Simulation summary

When an extra Mo atom in amorphous silicon oxycarbide with 9% C and no H (Fermi level at mid-gap) is calculated with r2SCAN+rVV10 on r2SCAN geometries (remark: not checked against measurements; the glass is a bond-switching model; no lower charge was tried), the lowest-energy charge state is 0.00 e.
When Cu substituting for Si at the 90° Si-core basal Shockley partial in SiC (P63mc) (4H polytype, Burgers vector 1/3⟨1-100⟩, line along ⟨11-20⟩, glide plane (0001), core structure: glide set, with the double-period reconstruction, one defect per 12.3 Å of line) is calculated with HSE06 on r2SCAN geometries (remark: not checked against measurements), the thermodynamically stable defect charge state at the core, midgap Fermi level is 0.00 e, the equilibrium charge state q in the bulk for E_F = E_VBM + E_g/2 is -1 e, the charge transition level ε(+2/+1) at the dislocation core, relative to the bulk VBM is 0.89 eV, the charge transition level ε(+1/0) at the dislocation core, relative to the bulk VBM is 0.92 eV, the charge transition level ε(0/-1) at the dislocation core, relative to the bulk VBM is 1.59 eV and the charge transition level ε(-1/-2) at the dislocation core, relative to the bulk VBM is 2.78 eV.
When an extra ruthenium atom in amorphous SiO2 with an OH content of one group per six Si atoms (Fermi level in the centre of the gap) is calculated with r2SCAN (remark: not checked against measurements; the glass is a bond-switching model), the lowest-energy charge state is 1 e.
When an extra Al atom in amorphous HfO2 (Fermi level at mid-gap) is calculated with DD-PBE0 on r2SCAN geometries (remark: not checked against measurements; a learned potential made the glass), the lowest-energy charge state is 3 e.
When an extra Li atom in OSG (SiCOH) in which one quarter of the bridges are CH2 (Fermi level in the centre of the gap) is calculated with DD-PBE0 on r2SCAN geometries (remark: not checked against measurements; the glass is a bond-switching model), the lowest-energy charge state is 1 e.
We ran PBEsol on r2SCAN geometries on an extra Ga atom in amorphous InGaZnO4 (Fermi level at mid-gap) (remark: not checked against measurements; a learned potential made the glass) and found that its lowest-energy charge state is 3 e.
When magnesium interstitial at the 30° Shockley partial in Si (Fd-3m) (Burgers vector 1/6⟨112⟩, line along ⟨110⟩, glide plane (111), core structure: glide set, with its core atoms paired along the line, one defect per 15.4 Å of line) is calculated with HSE06 on r2SCAN geometries (remark: not checked against measurements), the thermodynamically stable defect charge state at the core, midgap Fermi level is 1 e, the equilibrium charge state q in the bulk for E_F = E_VBM + E_g/2 is 2 e, the charge transition level ε(+2/+1) at the dislocation core, relative to the bulk VBM is 0.50 eV, the charge transition level ε(+1/0) at the dislocation core, relative to the bulk VBM is 0.90 eV and the bulk defect level (+2/+1) above E_v is 0.92 eV.
We ran HSE06 on r2SCAN geometries on an excess Pb atom in non-crystalline Al2O3 (Fermi level in the centre of the gap) (remark: not checked against measurements; a learned potential made the glass) and found that its lowest-energy charge state is 2 e.